Relaxed structures from a DFT study of these cases, among others:
- the reaction O(surface) + H2S(g) → S(surface) + H2O(g) on initially bare bixbyite Y2O3(111), after replacing 0.5 O per nm² by S
- the reaction O(surface) + 1/2 S2(g) → S(surface) + 1/2 O2(g) on initially bare bixbyite Y2O3(111), after replacing 0.5 O per nm² by S
- the reaction O(surface) + H2S(g) → S(surface) + H2O(g) on initially bare bixbyite Y2O3(111), after replacing 1.5 O per nm² by S
- the reaction O(surface) + 1/2 S2(g) → S(surface) + 1/2 O2(g) on initially bare bixbyite Y2O3(111), after replacing 1.5 O per nm² by S
- the reaction O(surface) + H2S(g) → S(surface) + H2O(g) on initially bare bixbyite Y2O3(111), after replacing 3.1 O per nm² by S
- the reaction O(surface) + 1/2 S2(g) → S(surface) + 1/2 O2(g) on initially bare bixbyite Y2O3(111), after replacing 3.1 O per nm² by S
- the reaction O(surface) + H2S(g) → S(surface) + H2O(g) on initially bare bixbyite Y2O3(111), after replacing 4.6 O per nm² by S
- the reaction O(surface) + 1/2 S2(g) → S(surface) + 1/2 O2(g) on initially bare bixbyite Y2O3(111), after replacing 4.6 O per nm² by S

They can include metastable forms and reference structures, such as a clean host or a free molecule. Learned potentials proposed many of the starting structures, and made any amorphous part.

The surface at one coverage (O71SY48), relaxed in r2SCAN+rVV10 with the first 40 atoms held:
120
Lattice="14.9658 0 0 -7.4829 12.9608 0 0 0 28" pbc="T T F"
O -0.028 6.558 2
O -1.793 9.699 2
O 1.81 9.658 2.001
O 3.585 6.307 2.317
O -3.818 6.697 2.315
O 0.222 12.912 2.317
O 9.199 3.11 2.449
O 10.955 0.029 2.457
O 5.573 3.434 2.451
O 2.027 3.454 2.459
O 7.665 6.412 2.45
O 9.457 9.473 2.458
Y -0.003 8.639 2.75
Y 7.278 2.026 2.811
Y 9.565 5.29 2.811
Y 5.596 5.64 2.811
Y -1.866 5.791 2.893
Y 3.394 8.45 2.894
Y -1.538 11.675 2.894
Y 11.103 2.109 3.04
Y 3.754 2.286 3.041
Y 1.62 5.534 3.039
Y 7.582 8.562 3.041
Y -3.504 8.785 3.039
Y 1.873 11.597 3.039
Y 0.318 2.337 3.259
Y -5.621 11.512 3.259
Y 5.294 12.068 3.259
O 1.976 0.774 3.368
O 13.301 1.325 3.368
O 7.161 10.857 3.368
O 5.379 0.816 3.641
O 11.563 4.25 3.64
O 5.496 7.889 3.642
O -0.355 4.382 3.806
O 3.86 10.463 3.805
O -3.515 11.071 3.805
O -1.696 7.598 4.076
O 1.743 7.694 4.076
O -0.058 10.624 4.076
O 7.551 2.275 4.975
O 5.677 5.275 4.972
O 9.208 5.401 4.97
O 10.999 1.893 5.216
O 3.618 2.482 5.221
O 7.82 8.577 5.211
O 0.285 2.108 5.44
O 2.007 5.127 5.359
O -4.045 8.656 5.354
O -5.805 11.653 5.442
O 2.032 12.133 5.354
O 5.504 12.159 5.445
Y 5.572 1.337 5.813
Y 11.009 4.16 5.804
Y 5.851 7.457 5.808
Y 7.17 10.668 5.831
Y 2.122 0.877 5.856
Y 13.138 1.41 5.851
Y -0.004 4.314 6.019
Y 7.482 4.317 6.002
Y -3.741 10.799 6.017
Y 3.736 10.799 6.018
Y 9.109 1.177 6.224
Y 3.955 4.483 6.213
Y 1.826 7.225 6.204
Y 9.384 7.297 6.209
Y -2.136 7.759 6.202
Y 0.307 10.929 6.2
O -0.292 6.517 6.607
O 1.973 9.441 6.596
O -1.682 9.947 6.593
O -2.021 3.512 6.669
O 5.445 9.464 6.671
O -3.457 12.948 6.688
O 7.136 0.062 6.821
O 11.333 6.156 6.809
O 3.966 6.745 6.818
O 5.762 3.243 7.04
O 9.275 3.363 7.044
O 7.407 6.352 7.042
O 13.264 0.967 7.997
O 1.643 1.057 8
O 7.541 10.963 7.959
O 0.341 4.216 8.227
O -3.964 10.512 8.222
O 3.618 11.139 8.226
O 9.469 0.737 8.388
O 3.421 4.405 8.386
O 9.577 7.818 8.371
O 1.662 7.31 8.661
O -1.968 7.86 8.666
O 0.317 10.741 8.664
Y -0.314 6.284 8.787
Y 2.181 9.532 8.776
Y -1.86 10.079 8.776
Y 7.381 0.07 8.995
Y -1.691 3.147 8.989
Y 11.195 6.371 8.982
Y 3.863 6.537 8.997
Y 5.601 9.981 8.986
Y -3.979 12.801 9.003
Y 11.582 0.188 9.147
Y 1.95 2.89 9.124
Y 9.025 9.893 9.128
Y 9.356 3.004 9.21
Y 5.435 3.358 9.207
Y 7.682 6.605 9.211
Y 7.496 12.881 9.307
O -2.062 5.198 9.535
O 3.874 1.933 9.64
O 7.304 2.221 9.58
O 9.385 5.207 9.569
O 5.769 5.538 9.578
O 4 8.611 9.578
O -1.977 12.116 9.577
O 11.355 2.34 9.682
O 7.256 8.674 9.705
O -5.678 11.848 10.026
O 5.666 11.905 10.017
S 0.05 2.19 10.827

The surface at one coverage (O69S3Y48), relaxed in r2SCAN+rVV10 with the first 40 atoms held:
120
Lattice="14.9658 0 0 -7.4829 12.9608 0 0 0 28" pbc="T T F"
O -0.028 6.558 2
O -1.793 9.699 2
O 1.81 9.658 2.001
O 3.585 6.307 2.317
O -3.818 6.697 2.315
O 0.222 12.912 2.317
O 9.199 3.11 2.449
O 10.955 0.029 2.457
O 5.573 3.434 2.451
O 2.027 3.454 2.459
O 7.665 6.412 2.45
O 9.457 9.473 2.458
Y -0.003 8.639 2.75
Y 7.278 2.026 2.811
Y 9.565 5.29 2.811
Y 5.596 5.64 2.811
Y -1.866 5.791 2.893
Y 3.394 8.45 2.894
Y -1.538 11.675 2.894
Y 11.103 2.109 3.04
Y 3.754 2.286 3.041
Y 1.62 5.534 3.039
Y 7.582 8.562 3.041
Y -3.504 8.785 3.039
Y 1.873 11.597 3.039
Y 0.318 2.337 3.259
Y -5.621 11.512 3.259
Y 5.294 12.068 3.259
O 1.976 0.774 3.368
O 13.301 1.325 3.368
O 7.161 10.857 3.368
O 5.379 0.816 3.641
O 11.563 4.25 3.64
O 5.496 7.889 3.642
O -0.355 4.382 3.806
O 3.86 10.463 3.805
O -3.515 11.071 3.805
O -1.696 7.598 4.076
O 1.743 7.694 4.076
O -0.058 10.624 4.076
O 7.548 2.28 4.97
O 5.683 5.282 4.975
O 9.205 5.407 4.975
O 11.005 1.89 5.222
O 3.617 2.482 5.219
O 7.818 8.57 5.221
O 2.032 12.135 5.349
O 0.282 2.106 5.441
O 2.009 5.131 5.357
O -4.047 8.653 5.351
O -5.804 11.651 5.446
O 5.511 12.16 5.442
Y 5.574 1.338 5.81
Y 11.011 4.156 5.811
Y 5.844 7.452 5.82
Y 7.169 10.675 5.844
Y 2.121 0.88 5.853
Y 13.143 1.401 5.871
Y -0.001 4.317 6.016
Y 7.478 4.316 6.011
Y -3.735 10.798 6.01
Y 3.743 10.805 6.014
Y 9.1 1.181 6.213
Y 3.963 4.483 6.216
Y 1.823 7.235 6.193
Y 9.392 7.298 6.208
Y -2.13 7.759 6.197
Y 0.307 10.93 6.195
O -0.287 6.522 6.6
O 1.981 9.451 6.602
O -1.682 9.946 6.585
O -2.014 3.501 6.68
O 5.448 9.461 6.656
O -3.459 12.95 6.679
O 7.133 0.056 6.81
O 11.344 6.156 6.8
O 3.95 6.736 6.836
O 5.769 3.238 7.045
O 9.265 3.363 7.036
O 7.389 6.341 7.093
O 13.265 0.927 8.035
O 1.635 1.068 7.998
O 7.495 11.021 7.988
O 0.363 4.234 8.213
O -3.963 10.511 8.208
O 3.656 11.168 8.208
O 9.45 0.743 8.372
O 3.468 4.382 8.376
O 9.613 7.84 8.374
O 0.31 10.738 8.644
O 1.629 7.344 8.681
O -1.956 7.859 8.65
Y -0.317 6.287 8.787
Y 2.194 9.582 8.778
Y -1.859 10.073 8.771
Y 7.388 0.042 8.993
Y -1.683 3.152 9
Y 11.234 6.374 8.977
Y 3.701 6.538 9.025
Y 5.602 9.906 8.978
Y -3.969 12.785 8.983
Y 11.498 0.246 9.128
Y 1.957 2.907 9.12
Y 9.024 9.934 9.122
Y 9.32 3.031 9.208
Y 5.408 3.214 9.241
Y 7.799 6.659 9.228
Y -7.417 12.941 9.335
O -2.038 5.2 9.544
O 9.448 5.219 9.532
O 3.988 8.594 9.486
O 7.299 2.163 9.562
O 11.328 2.396 9.613
O -1.977 12.105 9.565
O 3.838 1.88 9.656
O 7.293 8.697 9.651
O -5.658 11.872 10.014
S 5.73 5.526 10.499
S 0.084 2.257 10.825
S 5.537 11.86 10.81

The surface at one coverage (O66S6Y48), relaxed in r2SCAN+rVV10 with the first 40 atoms held:
120
Lattice="14.9658 0 0 -7.4829 12.9608 0 0 0 28" pbc="T T F"
O -0.028 6.558 2
O -1.793 9.699 2
O 1.81 9.658 2.001
O 3.585 6.307 2.317
O -3.818 6.697 2.315
O 0.222 12.912 2.317
O 9.199 3.11 2.449
O 10.955 0.029 2.457
O 5.573 3.434 2.451
O 2.027 3.454 2.459
O 7.665 6.412 2.45
O 9.457 9.473 2.458
Y -0.003 8.639 2.75
Y 7.278 2.026 2.811
Y 9.565 5.29 2.811
Y 5.596 5.64 2.811
Y -1.866 5.791 2.893
Y 3.394 8.45 2.894
Y -1.538 11.675 2.894
Y 11.103 2.109 3.04
Y 3.754 2.286 3.041
Y 1.62 5.534 3.039
Y 7.582 8.562 3.041
Y -3.504 8.785 3.039
Y 1.873 11.597 3.039
Y 0.318 2.337 3.259
Y -5.621 11.512 3.259
Y 5.294 12.068 3.259
O 1.976 0.774 3.368
O 13.301 1.325 3.368
O 7.161 10.857 3.368
O 5.379 0.816 3.641
O 11.563 4.25 3.64
O 5.496 7.889 3.642
O -0.355 4.382 3.806
O 3.86 10.463 3.805
O -3.515 11.071 3.805
O -1.696 7.598 4.076
O 1.743 7.694 4.076
O -0.058 10.624 4.076
O 7.55 2.289 4.98
O 5.687 5.273 4.98
O 9.203 5.394 4.98
O 10.997 1.9 5.227
O 3.627 2.482 5.227
O 7.816 8.574 5.227
O 2.015 5.129 5.348
O -4.053 8.646 5.348
O 2.028 12.142 5.348
O 0.286 2.104 5.441
O -5.807 11.655 5.44
O 5.511 12.157 5.441
Y 5.581 1.336 5.824
Y 11.012 4.166 5.824
Y 5.846 7.454 5.825
Y 2.119 0.873 5.863
Y 13.144 1.399 5.863
Y 7.176 10.684 5.863
Y -0.001 4.319 6.004
Y 7.48 4.319 6.042
Y -3.746 10.797 6.004
Y 3.737 10.801 6.004
Y 9.095 1.189 6.214
Y 3.961 4.484 6.214
Y 1.823 7.237 6.184
Y 9.382 7.283 6.214
Y -2.131 7.758 6.184
Y 0.297 10.922 6.184
O -0.287 6.521 6.587
O 1.973 9.453 6.587
O -1.696 9.943 6.587
O -2.009 3.494 6.662
O 5.456 9.475 6.663
O -3.456 12.949 6.663
O 7.149 0.049 6.818
O 11.343 6.167 6.818
O 3.947 6.74 6.818
O 5.792 3.224 7.108
O 9.272 3.405 7.108
O 7.375 6.327 7.108
O 13.279 0.901 8.023
O 1.621 1.005 8.023
O 7.539 11.05 8.023
O 0.377 4.232 8.187
O -4.01 10.513 8.186
O 3.623 11.172 8.187
O 9.441 0.779 8.364
O 3.433 4.39 8.364
O 9.565 7.787 8.364
O 1.622 7.362 8.653
O -1.922 7.87 8.653
O 0.29 10.685 8.653
Y -0.292 6.278 8.772
Y 2.185 9.569 8.772
Y -1.904 10.069 8.772
Y -1.667 3.16 8.976
Y -3.647 6.498 9.012
Y 3.672 6.554 9.012
Y 5.573 9.938 8.976
Y -3.916 12.819 8.976
Y -0.035 12.864 9.012
Y 11.497 0.222 9.112
Y 1.922 2.888 9.112
Y 9.019 9.847 9.111
Y 9.449 2.955 9.283
Y 5.314 3.294 9.283
Y 7.676 6.706 9.283
Y 7.48 12.959 9.363
O -2.02 5.205 9.464
O 3.979 8.609 9.464
O -1.968 12.102 9.464
O 3.803 1.904 9.615
O 11.409 2.342 9.615
O 7.227 8.71 9.614
S 7.309 2.051 10.529
S 9.529 5.304 10.529
S 5.602 5.6 10.528
S 0.055 2.279 10.812
S -5.54 11.767 10.812
S 5.475 11.87 10.812

The surface at one coverage (O63S9Y48), relaxed in r2SCAN+rVV10 with the first 40 atoms held:
120
Lattice="14.9658 0 0 -7.4829 12.9608 0 0 0 28" pbc="T T F"
O -0.028 6.558 2
O -1.793 9.699 2
O 1.81 9.658 2.001
O 3.585 6.307 2.317
O -3.818 6.697 2.315
O 0.222 12.912 2.317
O 9.199 3.11 2.449
O 10.955 0.029 2.457
O 5.573 3.434 2.451
O 2.027 3.454 2.459
O 7.665 6.412 2.45
O 9.457 9.473 2.458
Y -0.003 8.639 2.75
Y 7.278 2.026 2.811
Y 9.565 5.29 2.811
Y 5.596 5.64 2.811
Y -1.866 5.791 2.893
Y 3.394 8.45 2.894
Y -1.538 11.675 2.894
Y 11.103 2.109 3.04
Y 3.754 2.286 3.041
Y 1.62 5.534 3.039
Y 7.582 8.562 3.041
Y -3.504 8.785 3.039
Y 1.873 11.597 3.039
Y 0.318 2.337 3.259
Y -5.621 11.512 3.259
Y 5.294 12.068 3.259
O 1.976 0.774 3.368
O 13.301 1.325 3.368
O 7.161 10.857 3.368
O 5.379 0.816 3.641
O 11.563 4.25 3.64
O 5.496 7.889 3.642
O -0.355 4.382 3.806
O 3.86 10.463 3.805
O -3.515 11.071 3.805
O -1.696 7.598 4.076
O 1.743 7.694 4.076
O -0.058 10.624 4.076
O 7.547 2.261 4.968
O 5.631 5.27 4.959
O 9.201 5.416 4.986
O 10.978 1.93 5.209
O 3.615 2.444 5.199
O 7.814 8.527 5.186
O 2.041 12.164 5.338
O 0.317 2.138 5.423
O 2.012 5.168 5.356
O -4.071 8.643 5.406
O -5.773 11.64 5.424
O 5.578 12.146 5.449
Y 2.126 0.884 5.779
Y 5.611 1.278 5.843
Y 13.107 1.394 5.849
Y 5.779 7.425 5.821
Y 7.247 10.608 5.782
Y 10.994 4.166 5.865
Y 7.411 4.302 5.969
Y 0.051 4.374 6.034
Y -3.723 10.776 6.009
Y 3.73 10.834 5.971
Y 9.11 1.189 6.236
Y 3.914 4.435 6.232
Y 1.901 7.334 6.239
Y -2.12 7.675 6.188
Y 0.297 10.925 6.195
Y 9.322 7.262 6.251
O -1.944 3.558 6.495
O 5.445 9.498 6.578
O 2.027 9.554 6.604
O -1.721 9.83 6.649
O 3.976 0.005 6.775
O -0.195 6.613 6.764
O 7.217 0.045 6.856
O 11.282 6.198 6.901
O 3.958 6.655 6.89
O 5.723 3.17 7.004
O 7.329 6.325 7.046
O 9.157 3.433 7.052
O 7.801 10.266 7.932
O 12.558 1.157 7.958
O -3.949 10.527 8.249
O 3.788 11.075 8.222
S 1.049 0.877 8.255
O 3.281 4.159 8.337
O 9.617 0.919 8.405
O 0.126 4.279 8.355
O 9.334 7.559 8.549
O 0.263 10.658 8.462
O 1.876 7.592 8.586
Y -1.742 3.043 8.716
Y 5.778 10.231 8.714
Y -1.796 10.154 8.848
Y 2.132 9.774 8.932
O 11.326 3.963 8.984
Y 10.901 6.06 9.121
Y 0.179 6.349 9.056
Y -3.934 12.725 9.083
Y 9.273 2.983 9.153
Y 5.423 3.165 9.199
Y 3.704 6.242 9.159
Y 7.268 6.551 9.237
Y 9.362 9.642 9.174
Y 0.142 12.919 9.203
O 5.655 5.232 9.381
Y 3.904 12.882 9.377
O 7.295 2.118 9.456
O -1.911 12.167 9.464
Y 1.721 3.29 9.684
S -2.053 7.652 9.743
O 5.832 11.963 9.998
S 5.341 8.217 10.197
Y 0.047 0.019 10.578
S 3.693 1.834 10.713
S 8.918 5.174 10.693
S 1.984 11.738 10.864
S 1.832 5.564 10.976
S -0.674 2.438 11.102
S -5.409 11.375 11.092

The surface at one coverage (O60S12Y48), relaxed in r2SCAN+rVV10 with the first 40 atoms held:
120
Lattice="14.9658 0 0 -7.4829 12.9608 0 0 0 28" pbc="T T F"
O -0.028 6.558 2
O -1.793 9.699 2
O 1.81 9.658 2.001
O 3.585 6.307 2.317
O -3.818 6.697 2.315
O 0.222 12.912 2.317
O 9.199 3.11 2.449
O 10.955 0.029 2.457
O 5.573 3.434 2.451
O 2.027 3.454 2.459
O 7.665 6.412 2.45
O 9.457 9.473 2.458
Y -0.003 8.639 2.75
Y 7.278 2.026 2.811
Y 9.565 5.29 2.811
Y 5.596 5.64 2.811
Y -1.866 5.791 2.893
Y 3.394 8.45 2.894
Y -1.538 11.675 2.894
Y 11.103 2.109 3.04
Y 3.754 2.286 3.041
Y 1.62 5.534 3.039
Y 7.582 8.562 3.041
Y -3.504 8.785 3.039
Y 1.873 11.597 3.039
Y 0.318 2.337 3.259
Y -5.621 11.512 3.259
Y 5.294 12.068 3.259
O 1.976 0.774 3.368
O 13.301 1.325 3.368
O 7.161 10.857 3.368
O 5.379 0.816 3.641
O 11.563 4.25 3.64
O 5.496 7.889 3.642
O -0.355 4.382 3.806
O 3.86 10.463 3.805
O -3.515 11.071 3.805
O -1.696 7.598 4.076
O 1.743 7.694 4.076
O -0.058 10.624 4.076
O 7.546 2.241 4.973
O 5.591 5.258 5
O 9.214 5.367 4.96
O 3.676 2.476 5.139
O 11.026 1.907 5.205
O 7.816 8.582 5.189
O -4.079 8.667 5.317
O 0.303 2.134 5.437
O 2.055 5.146 5.418
O -5.857 11.741 5.438
O 2.011 12.091 5.375
O 5.453 12.157 5.435
Y 2.152 0.958 5.712
Y 13.127 1.405 5.781
Y 11.027 4.214 5.848
Y 5.936 7.45 5.784
Y 5.627 1.261 5.855
Y 7.185 10.671 5.88
Y 7.486 4.26 6.003
Y -3.801 10.777 6.001
Y 0.054 4.321 6.115
Y 3.664 10.773 6.053
Y 9.143 1.154 6.219
Y 3.984 4.333 6.241
Y 1.757 7.301 6.156
Y 9.399 7.292 6.204
Y -2.163 7.786 6.2
Y 0.175 10.909 6.259
O 5.4 9.456 6.554
O -1.839 9.996 6.605
O -3.559 12.946 6.624
O -0.223 6.569 6.65
O -1.977 3.452 6.764
O 11.317 6.217 6.823
O 1.845 9.436 6.769
O 7.207 0.062 6.889
O 7.453 6.296 6.936
O 9.294 3.36 7.024
O 5.767 3.16 7.08
S 3.997 6.744 7.607
O 7.617 10.314 7.991
S 13.769 0.517 8.233
S 2.807 2.487 8.158
O -4.114 10.691 8.233
O 9.685 0.771 8.32
O 0.287 4.413 8.4
O 9.387 7.83 8.355
O -1.962 7.932 8.447
O 3.701 10.873 8.365
O 0.037 10.658 8.579
Y 5.704 9.952 8.801
Y -4.288 12.811 8.813
Y -0.484 6.448 8.889
Y -2.112 10.025 8.989
Y -1.597 3.267 9.086
Y 7.836 6.329 9.074
Y 1.917 9.768 9.099
Y 9.426 3.01 9.221
Y -3.79 6.662 9.221
Y 0.243 12.927 9.172
Y 5.579 2.958 9.36
O 6.107 5.046 9.396
Y 9.228 9.809 9.445
O 9.543 5.165 9.5
O -2.122 5.29 9.512
O 7.513 2.158 9.581
Y 3.755 12.795 9.656
Y 1.745 4.053 10.014
O -5.869 12.027 10.013
S 1.8 7.099 10.142
Y 4.612 6.276 10.243
S -2.199 12.835 10.185
Y 14.887 0.1 10.617
S 6.526 8.108 10.551
S 11.482 2.274 10.667
S -3.703 8.813 10.883
S 1.794 11.652 10.953
S 5.581 11.365 11.107
S 0.054 2.652 11.25
S 3.976 4.012 11.362

The surface at one coverage (O54S18Y48), relaxed in r2SCAN+rVV10 with the first 40 atoms held:
120
Lattice="14.9658 0 0 -7.4829 12.9608 0 0 0 28" pbc="T T F"
O -0.028 6.558 2
O -1.793 9.699 2
O 1.81 9.658 2.001
O 3.585 6.307 2.317
O -3.818 6.697 2.315
O 0.222 12.912 2.317
O 9.199 3.11 2.449
O 10.955 0.029 2.457
O 5.573 3.434 2.451
O 2.027 3.454 2.459
O 7.665 6.412 2.45
O 9.457 9.473 2.458
Y -0.003 8.639 2.75
Y 7.278 2.026 2.811
Y 9.565 5.29 2.811
Y 5.596 5.64 2.811
Y -1.866 5.791 2.893
Y 3.394 8.45 2.894
Y -1.538 11.675 2.894
Y 11.103 2.109 3.04
Y 3.754 2.286 3.041
Y 1.62 5.534 3.039
Y 7.582 8.562 3.041
Y -3.504 8.785 3.039
Y 1.873 11.597 3.039
Y 0.318 2.337 3.259
Y -5.621 11.512 3.259
Y 5.294 12.068 3.259
O 1.976 0.774 3.368
O 13.301 1.325 3.368
O 7.161 10.857 3.368
O 5.379 0.816 3.641
O 11.563 4.25 3.64
O 5.496 7.889 3.642
O -0.355 4.382 3.806
O 3.86 10.463 3.805
O -3.515 11.071 3.805
O -1.696 7.598 4.076
O 1.743 7.694 4.076
O -0.058 10.624 4.076
O 9.245 5.345 4.923
O 7.536 2.307 4.994
O 5.554 5.24 5.102
O 11.065 1.913 5.236
O 3.684 2.488 5.201
O -4.014 8.688 5.249
O 7.712 8.667 5.157
O 0.255 2.083 5.365
O 2.146 5.215 5.424
O -5.752 11.633 5.38
O 2.021 12.066 5.476
O 5.491 12.082 5.476
Y 5.566 1.23 5.745
Y 5.723 7.47 5.748
Y 2.051 0.918 5.779
O 3.753 8.299 5.845
Y 13.132 1.313 5.906
Y 11.156 4.213 5.873
Y 0.135 4.331 5.946
Y 9.352 7.332 5.929
Y 7.276 10.781 5.869
Y 7.597 4.418 6.062
Y 3.577 10.486 6.1
Y -3.811 10.712 6.135
Y 9.124 1.19 6.217
Y 1.828 7.391 6.21
Y -2.181 7.711 6.223
Y 0.105 10.974 6.209
Y 3.874 4.333 6.372
O 3.896 0.002 6.709
O -0.357 6.385 6.684
O 7.064 0.068 6.805
O -1.734 3.473 6.77
O 11.125 6.243 6.808
O -1.82 9.931 6.838
O 7.509 6.498 6.87
O 1.527 9.527 6.888
O 9.428 3.442 7.029
S 5.978 3.014 7.714
S 5.796 9.533 7.682
S -7.014 12.714 7.84
S 1.927 2.964 8.014
S 9.387 8.92 8.052
O 9.13 1.062 8.41
O -2.287 7.694 8.434
S 4.884 6.009 8.521
O 1.716 7.07 8.481
S 12.189 1.122 8.61
Y 3.131 0.069 8.816
Y 7.206 7.456 8.835
O 3.258 10.856 8.828
Y 6.981 0.775 8.99
Y -0.995 3.102 9.017
Y -0.433 6.625 8.976
O -3.75 11.051 8.999
Y 10.883 6.779 9.119
Y 1.671 9.25 9.117
Y 9.805 3.116 9.15
Y -1.955 9.668 9.294
O -0.201 8.501 9.827
Y 2.71 12.629 9.789
S 12.032 4.584 9.873
S 8.476 5.417 9.855
S 0.187 11.42 9.852
Y 2.865 6.35 10.215
Y 4.726 9.847 10.205
S 4.665 1.503 10.349
Y 6.009 3.926 10.305
Y 6.837 12.898 10.334
Y -5.289 10.167 10.428
O -0.063 1.918 10.493
O 3.194 8.438 10.519
S 0.572 4.877 10.684
Y 2.04 2.625 10.876
S 7.214 9.266 10.918
S 8.057 2.231 10.962
S -3.559 8.476 11.177
S -5.623 12.702 11.268
S 4.597 12.086 11.598
S 3.913 4.459 11.792

The surface at one coverage (O54S18Y48), relaxed in r2SCAN+rVV10 with the first 40 atoms held:
120
Lattice="14.9658 0 0 -7.4829 12.9608 0 0 0 28" pbc="T T F"
O -0.028 6.558 2
O -1.793 9.699 2
O 1.81 9.658 2.001
O 3.585 6.307 2.317
O -3.818 6.697 2.315
O 0.222 12.912 2.317
O 9.199 3.11 2.449
O 10.955 0.029 2.457
O 5.573 3.434 2.451
O 2.027 3.454 2.459
O 7.665 6.412 2.45
O 9.457 9.473 2.458
Y -0.003 8.639 2.75
Y 7.278 2.026 2.811
Y 9.565 5.29 2.811
Y 5.596 5.64 2.811
Y -1.866 5.791 2.893
Y 3.394 8.45 2.894
Y -1.538 11.675 2.894
Y 11.103 2.109 3.04
Y 3.754 2.286 3.041
Y 1.62 5.534 3.039
Y 7.582 8.562 3.041
Y -3.504 8.785 3.039
Y 1.873 11.597 3.039
Y 0.318 2.337 3.259
Y -5.621 11.512 3.259
Y 5.294 12.068 3.259
O 1.976 0.774 3.368
O 13.301 1.325 3.368
O 7.161 10.857 3.368
O 5.379 0.816 3.641
O 11.563 4.25 3.64
O 5.496 7.889 3.642
O -0.355 4.382 3.806
O 3.86 10.463 3.805
O -3.515 11.071 3.805
O -1.696 7.598 4.076
O 1.743 7.694 4.076
O -0.058 10.624 4.076
O 7.619 2.194 4.982
O 5.584 5.255 4.968
O 9.255 5.311 4.974
O 3.64 2.484 5.136
O 11.039 1.974 5.173
O 7.843 8.543 5.175
O -4.063 8.675 5.344
O 0.31 2.16 5.389
O 2.07 5.158 5.396
O -5.845 11.668 5.428
O 1.919 12.084 5.41
O 5.503 12.104 5.454
Y 5.919 7.444 5.721
Y 2.06 0.911 5.784
Y 5.488 1.335 5.78
Y 11.216 4.244 5.836
Y 13.131 1.304 5.855
Y 7.431 4.294 5.87
Y 7.207 10.622 5.99
Y -3.812 10.782 6.014
Y 0.093 4.301 6.05
Y 9.28 1.155 6.17
Y 1.792 7.281 6.154
Y 9.453 7.256 6.224
Y -2.137 7.779 6.21
Y 3.713 10.888 6.217
Y 3.977 4.358 6.271
Y 0.196 10.821 6.307
O 5.327 9.418 6.472
O -3.53 6.209 6.618
O -3.579 12.939 6.628
O -0.208 6.55 6.677
O -1.824 9.984 6.705
O -1.828 3.342 6.8
O 1.794 9.424 6.826
O 7.432 6.303 6.865
O 5.806 3.205 6.961
S 7.168 0.284 7.594
S 9.322 3.604 7.743
S 4.018 6.746 7.652
S 0.059 0.35 7.94
S 11.203 0.479 7.917
O 7.54 9.712 7.971
S 3.091 2.53 8.166
O -4.261 10.651 8.232
O 0.441 4.303 8.365
O 9.51 7.571 8.489
O -2.068 7.805 8.6
O 3.803 10.32 8.636
Y 5.617 9.066 8.734
Y -0.572 6.226 8.85
Y 7.935 6.011 8.925
O 0.011 10.469 8.889
Y -4.453 12.783 8.852
Y -1.001 2.75 8.956
Y -2.205 9.983 9.011
Y 5.804 2.528 9.145
Y 1.87 9.393 9.161
O 6.68 4.381 9.507
Y 9.046 9.784 9.541
Y -3.829 6.922 9.71
Y 2.216 4.267 9.96
S -2.405 4.692 10.022
Y 4.102 11.953 10.115
Y 0.175 12.382 10.1
Y 10.341 2.941 10.17
S 1.495 6.958 10.191
O -5.783 11.877 10.234
S -2.365 12.592 10.364
S 6.512 7.339 10.668
Y -7.444 12.951 10.81
S 7.99 1.935 10.94
S 6.241 10.67 10.871
S 12.454 1.361 10.972
S 0.743 2.499 11.073
S -3.764 9.071 11.075
S 9.403 5.236 11.15
S 4.372 3.519 11.348
S 2.035 11.004 11.335
Y 6.65 4.75 11.527
